Computed values

| Formula | Space group | Case | Method | Result |
|---|---|---|---|---|
| NiCu4 | R-3m | uniaxial strain ∥ [0001]: -1.2% | MEAM (force field) | energy difference ΔE with respect to the unstrained lattice 1.200 meV per atom; uniaxial stress (+ tensile, − compressive) -2.750 GPa |
| SnC2O6 | C2 | +1.5% [001]/[010] shear strain | PBEsol | orientationally averaged effective hole mass (harmonic average) 2.071 m0; energy difference ΔE with respect to the unstrained lattice 0.105 meV per atom; shearing stress (τ) 0.218 GPa |